First-principles data

When the (11-2) facet of CuCdAlS3 (Cm) is calculated with DFT (r2SCAN), the surface formation energy is 0.57 J/m^2.
We ran r2SCAN+rVV10 on the (10-12) surface of LaZnGeH (P3m1) (remark: may be polar) and found that its surface formation energy is 1.35 J/m^2.
When the (0001) surface of Sc2CoCuSn2 (P3m1) is calculated with r2SCAN+rVV10, the surface formation energy is 1.55 J/m^2.
We ran DFT (r2SCAN) on the (01-12) surface of Cr2Mn3Ga (P-3m1) and found that its surface formation energy is 1.49 J/m^2.
We ran DFT (r2SCAN) on the (20-21) facet of Cr3GaC2 (P6_3/mmc) and found that its surface formation energy is 1.73 J/m^2.
We ran DFT (r2SCAN) on the (001) facet of Mg3Au2 (I4/mmm) and found that its surface formation energy is 0.75 J/m^2.
When the (131) facet of Y3GaS2 (C2/m) is calculated with DFT (r2SCAN), the surface formation energy is 0.76 J/m^2.
When the (210) facet of HfAu (P4/mmm) is calculated with DFT (r2SCAN), the surface formation energy is 1.71 J/m^2.
We ran r2SCAN+U on the (011) surface of Sr2NiUO6 (P21/c) and found that its surface formation energy is 1.01 J/m^2.
When the (132) facet of GaAl2P3 (Imm2) is calculated with DFT (r2SCAN), the surface formation energy is 1.00 J/m^2.
When the (101) facet of Ag2CuSbTe4 (I-42m) is calculated with DFT (r2SCAN), the surface formation energy is 0.22 J/m^2.
We ran r2SCAN+U on the (211) facet of LiNiVO4 (P4_122) and found that its surface formation energy is 1.15 J/m^2.